compound  symmetry  system  functional  remark  result
Ca3AlN3  P4/mmm  +1% uniaxial strain along [001]  LDA  -  density of states within about 0.2 eV of the Fermi level 0.272 states/eV per atom
MoIrSi  Imma  at the lattice parameters of MoIrAl  rVV10  -  density of states within about 0.2 eV of the Fermi level 0.576 states/eV per atom
LaPdSn  P-6m2  -  r²SCAN  -  density of states within about 0.2 eV of the Fermi level 0.435 states/eV per atom; mean Fermi velocity 4.997 10⁵ m/s; Drude plasma energy (mean over directions) 3.644 eV; Drude plasma energy (in the basal plane) 3.096 eV; Drude plasma energy (along c) 4.545 eV; resistivity times mean free path, ρλ (mean over directions) 21.43 10⁻¹⁶ Ω m²
SrMg5  P6/mmm  on the lattice of SrIn5  rev-vdW-DF2  -  density of states within about 0.2 eV of the Fermi level 0.450 states/eV per atom
Ti3IrRhIn3  P-6  -  LDA  doubtful: the average over energy may be far from the value at the Fermi level itself, and can even change the other way  density of states within about 0.2 eV of the Fermi level 0.518 states/eV per atom
NbMo2  P4/nmm  -  HSE  -  density of states within about 0.2 eV of the Fermi level 0.361 states/eV per atom
PtMnTe4  P2/m  -  GGA-PBEsol  not the ground state  density of states within about 0.2 eV of the Fermi level 0.447 states/eV per atom; spin polarisation near the Fermi level 22.15 %; largest spin moment on one atom 3.335 μB
RuIrO4  Cmmm  -  HSE  -  density of states within about 0.2 eV of the Fermi level 0.317 states/eV per atom
Mg2ScPt3  P4/mmm  -  GGA-PBEsol  -  density of states within about 0.2 eV of the Fermi level 0.296 states/eV per atom
IrB  Cmcm  -  LDA  -  density of states within about 0.2 eV of the Fermi level 0.119 states/eV per atom; energy relative to the P4/nmm structure -9.42 meV/atom
Ti2RuZn  P4/mmm  under uniaxial strain of +2% in the [001] direction  M06-SX  -  density of states within about 0.2 eV of the Fermi level 0.147 states/eV per atom
Cu3Au-type TiIr3  -  at 2 GPa  HSE  -  density of states within about 0.2 eV of the Fermi level 0.483 states/eV per atom; mean Fermi velocity 5.769 10⁵ m/s
NiCu4Al5  P4/mmm  -  r²SCAN  -  density of states within about 0.2 eV of the Fermi level 0.209 states/eV per atom
V2AgPd5  I4/mmm  at the lattice parameters of V2NiPd5  WC  -  density of states within about 0.2 eV of the Fermi level 1.089 states/eV per atom; spin polarisation near the Fermi level 93.35 %; largest spin moment on one atom 1.621 μB
Cd3SnS4  P4/mmm  at the lattice parameters of Pb3SnS4  HISS  -  density of states within about 0.2 eV of the Fermi level 0.041 states/eV per atom
PdAl  Pm-3m  at the lattice parameters of PdCu  GGA-PBEsol  -  density of states within about 0.2 eV of the Fermi level 0.299 states/eV per atom; mean Fermi velocity 10.09 10⁵ m/s; Drude plasma energy (mean over directions) 8.396 eV; resistivity times mean free path, ρλ (mean over directions) 7.626 10⁻¹⁶ Ω m²
HfTiZnGa  I-4m2  -  HSE03+SOC  -  density of states within about 0.2 eV of the Fermi level 0.641 states/eV per atom; mean Fermi velocity 3.649 10⁵ m/s
Ti3Mn  Immm  at 3 GPa  BEEF-vdW  -  density of states within about 0.2 eV of the Fermi level 0.965 states/eV per atom; mean Fermi velocity 2.670 10⁵ m/s
KCoTe2  R3m  at the lattice parameters of KCoSe2  LDA  -  density of states within about 0.2 eV of the Fermi level 0.440 states/eV per atom; mean Fermi velocity 2.485 10⁵ m/s
SnPbGe3Si3  Pm  ε_biax = -2% in the (001) plane  PBEsol+SOC  -  density of states within about 0.2 eV of the Fermi level 0.103 states/eV per atom
Ir2Ag3  R-3m  -  GGA-PBEsol  -  density of states within about 0.2 eV of the Fermi level 0.904 states/eV per atom; shear modulus (Hill average) 71.52 GPa; Young's modulus (Hill average) 192.4 GPa; elastic constant C11 377.3 GPa; elastic constant C12 174.7 GPa; elastic constant C13 124.0 GPa
V6SiAs  Pm-3  -  HSEsol  -  density of states within about 0.2 eV of the Fermi level 0.742 states/eV per atom
ZrTaSi  P4/nmm  -  SCAN  -  density of states within about 0.2 eV of the Fermi level 0.413 states/eV per atom
HfPdAgZn  F-43m  -  r²SCAN+rVV10  -  density of states within about 0.2 eV of the Fermi level 0.571 states/eV per atom; mean Fermi velocity 5.001 10⁵ m/s